Calculated properties

Task: estimate the r2SCAN+D3(BJ) result for SnInTe3 (P-31m, no. 162).
Answer: density 5.928 g/cm³, mean nearest-neighbor separation 2.804 Å, unit-cell parameter a 7.330 Å, lattice parameter c 7.421 Å and average distance d_avg from Sn to the 4 nearest atoms 2.748 Å

Task: estimate the r²SCAN result for Fe4La3CaC4 (I4mm, no. 107).
Answer: density 5.987 g/cm³, mean nearest-neighbor separation 2.252 Å, unit-cell parameter a 4.881 Å, lattice parameter c 16.96 Å, average distance d_avg from Ca to the 13 nearest atoms 3.113 Å and average distance d_avg from La to the 13 nearest atoms 3.122 Å

Task: estimate the r²SCAN result for Ga2ZnPd2Sc (P-3m1, no. 164).
Answer: density 7.992 g/cm³, mean nearest-neighbor separation 2.624 Å, unit-cell parameter a 4.329 Å, lattice parameter c 5.922 Å and ⟨d⟩ from the Zn site to its 14 NNs 2.857 Å

Task: estimate the r²SCAN result for AlAu2Ti (P6_3/mmc, no. 194).
Answer: density 11.29 g/cm³, mean nearest-neighbor separation 2.676 Å, unit-cell parameter a 4.358 Å, lattice parameter c 8.387 Å and ⟨d⟩ from the Ti site to its 8 NNs 2.853 Å

Q: What does r²SCAN give for Al2In3N2Sb3 (R3m, no. 160)?
A: The density is 5.420 g/cm³, the mean nearest-neighbor separation is 2.353 Å, the unit-cell parameter a is 4.073 Å, the lattice parameter c is 50.65 Å and the ⟨d⟩ from the Sb site to its 4 NNs is 2.667 Å.

Q: What does PBEsol give for LiCsSe (P4_2/mmc, no. 131)?
A: The density is 3.236 g/cm³, the mean nearest-neighbor separation is 3.317 Å, the unit-cell parameter a is 5.464 Å, the lattice parameter c is 7.521 Å and the ⟨d⟩ from the Li site to its 4 NNs is 3.317 Å.

Q: What does r²SCAN give for SnInLaSr (F-43m, no. 216)?
A: The density is 5.993 g/cm³, the mean nearest-neighbor separation is 3.459 Å, the unit-cell parameter a is 7.989 Å and the ⟨d⟩ from the Sr site to its 8 NNs is 3.459 Å.

Task: estimate the r2SCAN+rVV10 result for CsTlZrBr6 (R3).
Answer: density 5.034 g/cm³, mean nearest-neighbor separation 2.840 Å, unit-cell parameter a 7.515 Å, lattice parameter c 18.37 Å, average distance d_avg from Tl to the 9 nearest atoms 3.682 Å and average distance d_avg from Cs to the 9 nearest atoms 3.720 Å

Task: estimate the r²SCAN result for NbWGe2Si2 (Cm, no. 8).
Answer: density 8.934 g/cm³, mean nearest-neighbor separation 2.653 Å, unit-cell parameter a 8.785 Å, b 3.299 Å, lattice parameter c 6.613 Å and conventional unit cell angle β 111.9 deg

Q: What does r²SCAN give for MoTaNbC3 (P4mm)?
A: The density is 10.29 g/cm³, the mean nearest-neighbor separation is 2.193 Å, the unit-cell parameter a is 3.137 Å, the lattice parameter c is 13.30 Å and the ⟨d⟩ from the Mo site to its 6 NNs is 2.209 Å.

Task: estimate the r²SCAN result for Heusler Co2MnSi (Fm-3m, no. 225) (-0.5% biaxial strain in the (001) plane).
Answer: density 7.699 g/cm³, mean nearest-neighbor separation 2.414 Å, d_min(Mn–first shell) 2.414 Å, longest Mn bond length in the first coordination shell 2.414 Å and εzz (z normal to the (001) plane) 0.537 %

Task: estimate the r²SCAN result for MgZr2C (R-3m).
Answer: density 4.815 g/cm³, mean nearest-neighbor separation 2.544 Å, unit-cell parameter a 3.326 Å, lattice parameter c 23.62 Å and ⟨d⟩ from the Zr site to its 3 NNs 2.291 Å

Q: What does r²SCAN give for Ga2In3Sb5 (I-4m2, no. 119)?
A: The density is 5.563 g/cm³, the mean nearest-neighbor separation is 2.743 Å, the unit-cell parameter a is 4.515 Å, the lattice parameter c is 32.00 Å and the ⟨d⟩ from the Sb site to its 4 NNs is 2.768 Å.

Task: estimate the r²SCAN result for B2 AuMg (Pm-3m) (+1.5% biaxial strain in the (001) plane).
Answer: density 10.43 g/cm³, mean nearest-neighbor separation 2.840 Å, d_min(Au–first shell) 2.840 Å, longest Au bond length in the first coordination shell 2.840 Å and εzz (z normal to the (001) plane) -2.282 %

Task: estimate the r²SCAN result for Zn5SeTe4 (I-4m2, no. 119).
Answer: density 5.564 g/cm³, mean nearest-neighbor separation 2.598 Å, unit-cell parameter a 4.269 Å, lattice parameter c 30.02 Å and ⟨d⟩ from the Zn site to its 4 NNs 2.610 Å

Q: What does r²SCAN give for AgTlSnClF5 (P1)?
A: The density is 5.148 g/cm³, the mean nearest-neighbor separation is 2.165 Å, the unit-cell parameter a is 5.743 Å, the b is 5.799 Å, the lattice parameter c is 6.088 Å and the mean F NN distance is 1.979 Å.